Simulation summary

r2SCAN ΔSCF on r2SCAN+rVV10 geometries gives a surface Cu atom (bonded to 8 Cu, and to C of the adsorbate; level with the adsorbate-free surface's top heavy atom; one of 4 alike) beside reacted Mo(CO)6 (split into C5MoO5 (on Cu) and CO (on Cu)) on bare (100)-oriented copper surface (coverage = 0.99/nm2) (remark: its lab check passed, but had no case like this; other products may be lower) an E_B(Cu 2p3/2) (E_F = 0, calibrated to one experimental line) of 932.91 eV, a copper 2p3/2 core-electron binding energy shift (ΔCEBE) from the same level in the substrate of 0.10 eV, a Cu 2p3/2 core-level shift excluding final-state screening, relative to the same line of the substrate of 0.00 eV and a screening component of the substrate-referenced copper 2p3/2 binding-energy shift of 0.10 eV.

DFT-r2SCAN predicts that the complex formed by C on the O site and Zn on the Ga site (C_O–Zn_Ga) in β-gallium oxide [C2/m] (ground-state structure at each charge state q) (remark: the supercell may bias an open shell's anisotropy; not checked against measurements) has a slope of the defect formation energy versus biaxial strain in the (001) plane (tensile positive) for charge state 0 of -204 meV/% and a formation energy change per unit tensile strain under [100] uniaxial stress, defect charge 0 of -111 meV/%.

PBEsol on HSE06 geometries gives the complex formed by C on the O site and S on the O site (C_O–S_O) in monoclinic hafnium oxide (charge +1, spin 1/2, on the O site with 3 Hf at a mean 2.08 Å and the O site with 3 Hf at a mean 2.08 Å, about C1 symmetry, nucleus: Hf with 6 O at 2.04 to 2.29 Å and 1 S at 2.62 Å, 3.44 Å from the atom with the most spin) a site spin magnetisation (Voronoi-cell integration) of 0.046 electrons.

rev-vdW-DF2 predicts that SiH3N(CH3)2 adsorbed on Si-terminated PtSi(011) (axes b < a < c) precovered with 15.8 Si per nm² (1.58 nm² cell) (remark: the surface itself rearranges; the search may have missed a lower arrangement of the layer) has a sum of net atomic Bader charges over the adsorbate of -0.02 e, a work function change upon adsorption, ΔΦ of -0.95 eV and an ω_max of the adsorbate (harmonic) of 3034 cm⁻¹.

harmonic transition-state theory on RPBE//rev-vdW-DF2 gives the reaction NiCp(NO)* + H* → Ni(NO)* + CpH* on Al-terminated NiAl(100) (remark: only an estimate, as no saddle converged) a log10 of the backward rate constant in site⁻¹ s⁻¹ at 300 °C and unit coverages of -7.2.

r2SCAN+rVV10 predicts that the reaction Al* + F* + NH3(g) → Al(NH2)* + HF(g) at a top Al atom (originally bonded to 3 F and 3 O) on α-Al2O3(0001) slab with a fluorinated surface holding 10.2 F per nm² (rebuilt surface, 1.37 nm² simulation cell) (remark: not checked against measurements; the surface has many rebuilt forms, and lower ones may exist) has a reaction energy of the ligand uptake step of 0.04 eV.

DD-PBE0 gives amorphous Ga-Zn-O (Ga:Zn = 1:2) containing one interstitial O2 molecule (at a site beside a void where it rests at charge 0 as a triplet O2 molecule, O–Zn bonds of 2.46 Å and 2.36 Å, Fermi level at the conduction band minimum, against O2 gas) (remark: a learned potential made the glass; not checked against measurements, and a related check on crystals missed; without dispersion; one site in one model) an E_f (q = 0) of 0.81 eV, an E_f (q = -1) of -0.91 eV and an E_f (q = -2) of -2.08 eV.

rev-vdW-DF2 predicts that adsorbed HCOOH on chd-precovered (1.3 nm⁻²) Ru(0001) (1.59 nm² cell, chd: 1,3-cyclohexadiene) (remark: this method missed its lab check on clean surfaces; the search may have missed a lower arrangement of the layer; the clean surface's cell may differ in width) has an E_ads − E_ads(clean surface), positive if weaker of 0.07 eV.

LAK ΔSCF on r2SCAN geometries gives an O atom (bonded to 1 Si at 1.60 Å and 1 Ta at 1.88 Å with an angle of 176°; 3.1 Å from the defect's centre; 1.8 Å into the amorphous SiO2 from the electrode's outer plane) at O on N's site (in the electrode's outer plane) in a stack of amorphous SiO2 between TaN(001) electrodes with 4.0 more O per nm² (remark: atoms' shifts narrowly missed their lab check; one small model of the interface) a ΔBE (O 1s, same atom, with defect minus without) of 0.20 eV.

r2SCAN on HSE06 geometries predicts that the complex formed by Na on the Mg site and Ti on the Mg site (Na_Mg–Ti_Mg) in MgO (magnesium oxide) (charge 0, spin 1/2, about Cs symmetry, nucleus: Ti with 6 O at 1.98 to 2.12 Å, part of the defect and with the most spin) (remark: transition-metal guests' couplings missed their lab check; the orbital term is left out, and may be large; in a test radical the isotropic part was over 25% off the all-electron value) has a ⁴⁷Ti anisotropic hyperfine coupling b (A∥ = a + 2b) of 16.3 MHz.

DFT-PBEsol gives the band of the in-plane vibration of H bonded to three Rh (the lower in wavenumber of 2 such; one mode per cell) at the reacting site before the step F* + H* → HF (earlier: HF dissociates at a bond to H) on Rh(111) with no preadsorbed species (cell area 1.0 nm²) (remark: such values missed their lab check in r2SCAN+rVV10) a harmonic wavenumber of 780 cm⁻¹.

RPBE predicts that Al diffusion along the Σ19 (116)[1-10] symmetric tilt grain boundary in bcc Mo (remark: the same calculation in r2SCAN missed its lab check) has an energy change on segregation from the lowest-energy site in bulk Mo (negative if energetically favourable) of -0.58 eV.

HSE06//r2SCAN+rVV10 predicts that H-adsorbed GaAs(110) (θ = 1.5 H/nm², initially adsorbate-free surface) (1.35 nm² surface cell) (remark: r2SCAN+rVV10 missed its lab check on level shifts) has a vacuum level offset between the modified and unmodified surfaces (modified minus unmodified), referenced to the bulk-like region of the slab of -0.03 eV.

LDA + Kubo-Greenwood on PBEsol geometries gives Mg randomly substituted for Al in Al3Sc (scandium trialuminide) [Pm-3m] (Al-site fraction 16%, overall site fraction 12.0/100, no phonons, direction-averaged) an electrical resistivity in the T → 0 limit of 21.8 μΩ-cm and a specific residual resistivity of the defects ρ_0/c of 1.8 μΩ cm per % of sites.

ωB97M-V//r2SCAN+rVV10 with a CCSD(T) cluster correction predicts that the reaction O-H* + O-TiI3* → (O)2TiI2* + HI (later ligand exchange; following O-H* + TiI4 → O-TiI3* + HI; the grafted Ti is bonded to one O and one OH of the surface) on amorphous SiO2 with 4.1 OH per nm² (1.45 nm² cell) (remark: not checked against measurements; one patch of a glass that a learned potential made) has an overall reaction energy, products separated of 0.39 eV, a reaction energy with products still adsorbed of 0.13 eV and a ΔE_des of the gaseous product of 0.25 eV.

r2SCAN+rVV10 on rev-vdW-DF2 geometries predicts that an ordered monolayer of the alkene C6H12 (Ge-H* + R-CH=CH2 → Ge-CH2CH2R*, R = butyl) on Ge(111), with one H on each top Ge atom (remark: this kind of calculation missed its lab check) has an optimal packing density in terms of energy per molecule, comparing 3.61 and 4.81 of 4.81 molecules/nm².

PBEsol ΔSCF on HSE06 geometries predicts that an O atom (bonded to 2 Si at 1.61 to 1.63 Å with an angle of 148°; 2.1 Å from the defect's centre; at the Si0.75Ge0.25/SiO2 interface at the channel's lower face) at a Si dangling bond (backed by two Ge and one O) with added Cl (charge 0; 0.5 Å into the amorphous SiO2 from the Si0.75Ge0.25/SiO2 interface at the channel's lower face) in a stack of HfO2/SiO2 dielectric stack on the (001) surface of Si0.75Ge0.25 constrained in plane to the Si lattice constant (remark: atoms' shifts narrowly missed their lab check; one small model of the interface; the alloy is an ordered stand-in) has a ΔBE (O 1s, same atom, with defect minus without) of 0.07 eV, an initial-state contribution to the O 1s core-level shift relative to the same atom without the defect of 0.07 eV and an O 1s ΔBE, final-state part (with defect minus without, same atom) of 0.00 eV.

r2SCAN-D4/SMD//B3LYP-D4 gives NH3-mediated aqueous Si–N bond hydrolysis in the Si(OSiH3)(NH2)2-NHSiH3 cluster model of SiO_xN_y (explicit solvation by 3 further H2O, 1 mol dm⁻³ etchant, by an associative mechanism) (remark: this method missed its lab check) a ΔG_RC relative to isolated reactants (T = 25 °C) of 17.3 kJ/mol, a Gibbs energy of activation Δ‡G for TS1 measured from the isolated reactants (formation of the Si-O bond, 25 °C) of 46.0 kJ/mol, a Gibbs energy change from the separated reactants to the first intermediate (adduct) at 25 °C of 38.6 kJ/mol, a ΔG(IM2) relative to isolated reactants (adduct, T = 25 °C) of 35.4 kJ/mol, a free energy of adduct intermediate IM3 with respect to the isolated reactants at 25 °C of -11.4 kJ/mol and a TS4 Gibbs energy ΔG referenced to the separate reactants at 25 °C (transfer of hydrogen) of 32.0 kJ/mol.

RPBE-D3//r2SCAN+rVV10 predicts that WCl5 adsorbed on monolayer WSe2 (freestanding) (intact molecule, surface coverage 0.66 nm^-2) (remark: not checked against measurements; the gap nearly closes, so it's sensitive to the cell and method) has an adsorption energy, defined as E(adsorbate/surface) − E(surface) − E(free adsorbate) of -0.62 eV.

DFT-PBEsol gives N at the Σ17 [001] (530) STGB in W (bcc) (with 1.14 solute atoms per square nanometre) (remark: the same calculation in r2SCAN missed its lab check) a min. E_seg, E(most stable segregation site) − E(most stable site in bulk W) of -2.49 eV.

r2SCAN+rVV10 predicts that the etch step (*Si)2(*SiF)GeF + F(g) → (*Si)(*SiF)GeF2 + *Si• (F• breaking the Ge-Si back bond, from the Ge side; Ge in place of the reacting Si atom) on Si(100)-(2×1), with one F on each dimer atom (1.18 nm² cell) (remark: its electronic state is in doubt) has a r(Ge–F) for the newly formed bond, product of 1.77 angstrom.

rev-vdW-DF2 predicts that a 6-atom Fe cluster on bare β-Si3N4(0001) (adsorbed without reacting with the surface) (remark: the same calculation in r2SCAN+rVV10 missed its lab check; its magnetic state differs between methods; the surface is metastable, as it has a lower form; the flat form isn't level) has an energy of the heaped or upright form relative to the flat-lying form of 0.72 eV.

rev-vdW-DF2 predicts that Ni(CH2CHCH2)Cp adsorbed on Si-terminated NiSi2(111) precovered with 5.2 CH3 per nm² (surface cell area 1.15 nm²) has a sum of net atomic Bader charges over the adsorbate of -0.70 e, a work function change upon adsorption, ΔΦ of -0.37 eV and an ω_max of the adsorbate (harmonic) of 3174 cm⁻¹.

PW6B95-D3(BJ)//ωB97X-D3(BJ) predicts that the homogeneous gas-phase protolytic reaction between Hf(OH)Cl3 and H2O producing Hf(OH)2Cl2 and HCl (remark: the same calculation in ωB97M-V missed its lab check on activation energies; the saddle lies below the separated products) has a ΔH‡ (298 K, singlet path, vs. separated reactants) of 19.7 kJ/mol.